amorphous In-Ga-Zn-O (In:Ga:Zn = 2:1:1), O atom (neighbours In at 2.07 Å (which has 5 O), In at 2.11 Å (5 O), In at 2.18 Å (6 O)), no defects, quench #1 | r2SCAN ΔSCF (remark: not checked against measurements; a learned potential made the glass) | EB(O 1s) − ⟨EB(O 1s, defect-free film)⟩: -0.49 eV
amorphous In-Ga-Zn-O (In:Ga:Zn = 1:1:2), O atom (neighbours Ga at 1.85 Å (which has 4 O), Zn at 1.98 Å (3 O), Zn at 2.01 Å (4 O), Zn at 2.29 Å (4 O); 2.66 Å from the defect) at an O vacancy holding one H (charge -1; as H on metal; the missing O was bonded to 1 In and 2 Zn; nearest metals Zn at 1.6 Å, Zn at 1.9 Å, In at 2.0 Å, Zn at 3.0 Å and Zn at 3.1 Å) | LAK ΔSCF on r2SCAN geometries (remark: not checked against measurements; a learned potential made the glass; it may ionize in a larger cell; metals trap two of the electrons, and in HSE06 such forms are almost never as stable as charge +1; without the cell's charged background, about 0.2 eV higher per unit of positive charge) | EB(O 1s) − ⟨EB(O 1s, defect-free film)⟩: -0.10 eV
SiO2/Si0.75Ge0.25(001) strained to Si, O atom (bonded to 2 Si at 1.61 Å with an angle of 158°; 3.4 Å from the defect's centre; 2.2 Å into the amorphous SiO2 from the interface) at interstitial H (charge +1; 4.5 Å into the amorphous SiO2 from the interface) in a stack | PBEsol ΔSCF on HSE06 geometries (remark: atoms' shifts narrowly missed their lab check; one small model of the interface; the alloy is an ordered stand-in) | O 1s binding energy shift relative to the average inside the defect-free amorphous SiO2: 0.46 eV | initial-state (IS) core-level shift ΔEIS of O 1s, with the mean binding energy inside the defect-free amorphous SiO2 taken as zero: 0.72 eV | O 1s final-state shift, referenced to the mean peak position in the interior of the pristine amorphous SiO2: -0.26 eV
metal-insulator-metal stack of monoclinic (010) HfO2 with (001) TiN electrodes and an additional oxygen dose of 7.5 × 10¹⁴ atoms/cm², O atom (bonded to 2 Ti at 2.05 to 2.14 Å and 2 Hf at 2.17 to 2.18 Å; 2.1 Å into the monoclinic HfO2(010) from the electrode's outer plane) in a stack | PBEsol ΔSCF on r2SCAN geometries (remark: atoms' shifts narrowly missed their lab check; one small model of the interface; the shift's zero is unsure by a few tenths of an eV) | O 1s core-level shift with respect to the mean binding energy 3–5.5 Å from the metal in m-HfO2(010): -0.79 eV | O 1s binding energy shift due to initial-state effects, relative to the line averaged over the region of monoclinic HfO2(010) lying 3 to 5.5 Å from the metal: -0.18 eV | final-state relaxation contribution to the O 1s XPS chemical shift from the average peak position 3 to 5.5 Å away from the metal in monoclinic HfO2(010): -0.61 eV
pristine W(110), O atom (in C5MoO5; bonded to C, and to W of the surface) of the adsorbed product of the step Mo(CO)6 → Mo(CO)5* + CO*, θ = 0.88 nm⁻² | r2SCAN ΔSCF on r2SCAN+rVV10 geometries (remark: not checked against measurements; the product may have lower forms) | O 1s XPS chemical shift (work function of the adsorbate-free surface added) from O bound to C in gas-phase molybdenum hexacarbonyl: -4.18 eV | initial-state part of the O 1s shift (relative to O bonded to C in gaseous hexacarbonylmolybdenum, after adding the adsorbate-free surface's work function): -1.11 eV | final-state (screening) part of the O 1s shift (relative to O bonded to C in gaseous hexacarbonylmolybdenum, after adding the adsorbate-free surface's work function): -3.07 eV
sandwich of non-crystalline SiO2 between TaN(001) slabs (oxygen content raised by 4.0 atoms per nm²), O atom (bonded to 1 Si at 1.61 Å and 1 Ta at 2.02 Å with an angle of 132°; 2.1 Å into the amorphous SiO2 from the electrode's outer plane) in a stack | PBEsol ΔSCF on r2SCAN geometries (remark: atoms' shifts narrowly missed their lab check; one small model of the interface; the shift's zero is unsure by a few tenths of an eV) | O 1s XPS chemical shift referenced to the average binding energy of amorphous SiO2 sites 3 to 5.5 Å from the metal: -1.49 eV | initial-state component of the O 1s BE shift (vs. mean BE 3–5.5 Å from the metal in a-SiO2): -0.27 eV | core-hole screening contribution to the O 1s shift with respect to the average line in the amorphous SiO2 between 3 and 5.5 Å from the metal: -1.22 eV
β-Ga2O3, C replacing O, charge -2, on the O site with 4 Ga at 1.87 to 2.07 Å, atom: O with 4 Ga at 1.81 to 2.32 Å, 2.8 Å from the defect | HSE06 ΔSCF on r2SCAN geometries (remark: such values missed their lab check) | O 1s BE shift referenced to the same crystallographic site in the pristine host: -1.47 eV | O 1s core-level shift with respect to the site-averaged pristine bulk value: -1.37 eV
bare Si(100), with buckled dimers (p(2×2)), O atom (bonded to C and Si, and to Si of the surface) of intact adsorbed Si(OEt)4, coverage 0.85 per nm² | HSE06 ΔSCF on r2SCAN+rVV10 geometries (remark: not checked against measurements; at best metastable, as a reacted form is lower) | ΔEB(O 1s) relative to O bound to C and Si in gaseous Si(OC₂H₅)₄: 1.36 eV
dried amorphous SiO2, with strained, exposed Si and 1.4 free OH per nm², O atom (in C6H15O3Si; bonded to C and Si; accepting an H bond from O) of reacted Si(OEt)4 (split into C6H15O3Si (on O) and C2H5O (on Si)), coverage 0.69 per nm² | HSE06 ΔSCF on r2SCAN+rVV10 geometries (remark: not checked against measurements; one small patch, and a learned potential made the glass; the surface is metastable, as it has a lower form; other products may be lower) | ΔEB(O 1s) relative to O bound to C and Si in gaseous Si(OC₂H₅)₄: 0.60 eV
HfO2/SiO2 on Si(001) (model 2), O atom (bonded to 2 Si at 1.60 to 1.68 Å with an angle of 146°; 3.0 Å from the defect's centre; 1.0 Å into the amorphous SiO2 from the Si/SiO2 interface at the channel's upper face) at a Si dangling bond (backed by three Si) (charge -1; 0.4 Å into the Si from the Si/SiO2 interface at the channel's upper face) in a stack | HSE06 ΔSCF (remark: atoms' shifts narrowly missed their lab check; one small model of the interface) | ΔEB(O 1s) relative to the same atom in the defect-free system: -0.55 eV
amorphous In-Ga-Zn oxide (In:Ga:Zn = 1:3:2), O atom (of a hydroxyl; neighbours Ga at 1.95 Å (which has 3 O), In at 2.15 Å (6 O); H at 0.988 Å; 0.99 Å from the defect) at interstitial H (charge -1; as a hydroxyl; nearest metals Ga at 2.4 Å, In at 2.7 Å, In at 2.8 Å, Ga at 3.1 Å and Zn at 3.4 Å) | HSE06 ΔSCF on r2SCAN geometries (remark: a learned potential made the glass; metals trap two of the electrons, and in HSE06 such forms are almost never as stable as charge +1; without the cell's charged background, about 0.2 eV higher per unit of positive charge) | EB(O 1s) − ⟨EB(O 1s, defect-free film)⟩: 0.68 eV
amorphous ternary oxide containing indium and zinc in a mole ratio of 5 to 1, O atom (neighbours In at 2.09 Å (which has 5 O), In at 2.11 Å (5 O), In at 2.35 Å (6 O), In at 2.39 Å (6 O)), no defects, quench #2 | LAK ΔSCF on r2SCAN geometries (remark: not checked against measurements; a learned potential made the glass) | EB(O 1s) − ⟨EB(O 1s, defect-free film)⟩: 0.58 eV
amorphous ternary oxide containing gallium and zinc in a mole ratio of 1 to 5, O atom (neighbours Zn at 1.95 Å (which has 4 O), Zn at 1.95 Å (4 O), Ga at 2.08 Å (4 O), Zn at 2.11 Å (5 O); 3.87 Å from the defect) at an O vacancy holding one H (charge -1; as H on metal; the missing O was bonded to 1 Ga and 3 Zn; nearest metals Zn at 1.4 Å, Zn at 1.9 Å, Zn at 2.0 Å, Ga at 2.3 Å and Zn at 3.3 Å) | r2SCAN ΔSCF (remark: not checked against measurements; a learned potential made the glass; it may ionize in a larger cell; metals trap two of the electrons, and in HSE06 such forms are almost never as stable as charge +1; without the cell's charged background, about 0.2 eV higher per unit of positive charge) | EB(O 1s) − ⟨EB(O 1s, defect-free film)⟩: -1.14 eV
InGaZnO4 in the amorphous state, O atom (neighbours Zn at 1.94 Å (which has 5 O), Zn at 2.00 Å (4 O), In at 2.06 Å (5 O), Zn at 2.20 Å (6 O); 3.27 Å from the defect) at an O vacancy holding one H (charge -1; as H on metal; the missing O was bonded to 3 In and 1 Ga; nearest metals In at 2.1 Å, In at 2.3 Å, Ga at 2.4 Å, In at 2.6 Å and Ga at 3.7 Å) | HSE06 ΔSCF on r2SCAN geometries (remark: not checked against measurements; a learned potential made the glass; metals trap two of the electrons, and in HSE06 such forms are almost never as stable as charge +1; without the cell's charged background, about 0.2 eV higher per unit of positive charge) | EB(O 1s) − ⟨EB(O 1s, defect-free film)⟩: -0.93 eV
amorphous In-Ga-Zn-O (In:Ga:Zn = 3:1:1), O atom (neighbours Ga at 1.89 Å (which has 4 O), Zn at 1.91 Å (5 O), In at 2.11 Å (5 O), In at 2.29 Å (5 O)), no defects, quench #4 | LAK ΔSCF on r2SCAN geometries (remark: not checked against measurements; a learned potential made the glass) | EB(O 1s) − ⟨EB(O 1s, defect-free film)⟩: 0.53 eV
cubic In2O3, Na replacing In, charge -2, on the In site with 6 O at 2.18 Å, atom: O with 3 In at 2.07 to 2.16 Å and 1 Na at 2.34 Å, 2.3 Å from the defect | HSE06 ΔSCF on r2SCAN geometries (remark: such values missed their lab check) | O 1s core-level shift (CLS) referenced to the ideal bulk crystal: -1.30 eV
amorphous ternary oxide containing gallium and zinc in a mole ratio of 2 to 1, O atom (neighbours Ga at 1.80 Å (which has 4 O), Zn at 1.90 Å (3 O), Zn at 1.93 Å (4 O); 2.47 Å from the defect) at interstitial H (charge -1; as H on metal; nearest metals Zn at 1.6 Å, Zn at 1.7 Å, Zn at 2.4 Å, Zn at 2.8 Å and Ga at 3.5 Å) | HSE06 ΔSCF on r2SCAN geometries (remark: not checked against measurements; a learned potential made the glass; usually not the lowest form at this charge; includes a lasting rearrangement of the glass; without the cell's charged background, about 0.2 eV higher per unit of positive charge) | EB(O 1s) − ⟨EB(O 1s, defect-free film)⟩: -0.42 eV
wurtzite GaN [P63mc], O replacing N adjacent to Zn replacing Ga, charge 0, atom: O with 3 Ga at 1.96 to 1.98 Å and 1 Zn at 2.19 Å, part of the defect | PBEsol ΔSCF on r2SCAN geometries (remark: such values missed their lab check) | O 1s core-level shift with respect to O_N in the +1 charge state: -0.71 eV
sinoite (Si2N2O), Al replacing Si adjacent to H in an interstitial position, charge 0, atom: O with 1 Si at 1.59 Å and 1 Al at 1.70 Å, 1.7 Å from the defect | PBEsol ΔSCF on r2SCAN geometries (remark: such values missed their lab check) | O 1s core-level shift (CLS) referenced to the ideal bulk crystal: -0.91 eV
amorphous SiO2 on monolayer MoS2, O atom (bonded to 1 S at 1.57 Å and 1 Si at 1.69 Å with an angle of 148°; 0.0 Å from the defect's centre; 0.3 Å into the amorphous SiO2 from the interface) at an O dangling bond (backed by one Si) (charge +1; 0.3 Å into the amorphous SiO2 from the interface) in a stack | HSE06 ΔSCF on HSE06+D3(BJ) geometries (remark: atoms' shifts narrowly missed their lab check; one small model of the interface; atoms move off their sites) | ΔEB(O 1s) relative to the same atom in the defect-free system: 1.22 eV
amorphous In-Ga oxide (In:Ga = 1:2), O atom (of a hydroxyl; neighbours In at 2.17 Å (which has 5 O), In at 2.23 Å (6 O); H at 0.991 Å; 0.99 Å from the defect) at interstitial H (charge -1; as a hydroxyl; nearest metals In at 2.6 Å, In at 2.8 Å, Ga at 2.9 Å, Ga at 3.0 Å and Ga at 3.4 Å) | r2SCAN ΔSCF (remark: a learned potential made the glass; metals trap two of the electrons, and in HSE06 such forms are almost never as stable as charge +1; without the cell's charged background, about 0.2 eV higher per unit of positive charge) | EB(O 1s) − ⟨EB(O 1s, defect-free film)⟩: 0.17 eV
rutile SnO2, In replacing Sn, charge -1, atom: O with 2 Sn at 2.01 to 2.03 Å and 1 In at 2.15 Å, 2.1 Å from the defect | PBEsol ΔSCF on r2SCAN geometries (remark: such values missed their lab check) | O 1s core-level shift (CLS) referenced to the ideal bulk crystal: -0.74 eV
pristine Cu(111), O atom (bonded to 3 Cu of the surface) of reacted O3 (split into O2 (on Cu) and O (on Cu)), θ = 1.14 nm⁻² | RPBE ΔSCF on r2SCAN+rVV10 geometries (remark: not checked against measurements; other products may be lower) | O 1s core-level shift (CLS) in binding energy from O bonded to O in the free O3 molecule, after addition of the adsorbate-free work function: -8.16 eV
rutile TiO2 [P42/mnm], Zn on Ti's site, charge 0, atom: O with 1 O at 1.48 Å and 2 Ti at 1.98 to 2.13 Å, 2.9 Å from the defect | r2SCAN ΔSCF (remark: such values missed their lab check) | O 1s core-level shift (CLS) referenced to the ideal bulk crystal: 2.30 eV | initial-state component of the oxygen 1s XPS chemical shift, referenced to the defect-free host: 1.97 eV | core-hole screening component of the oxygen 1s XPS chemical shift vs. the defect-free crystal: 0.33 eV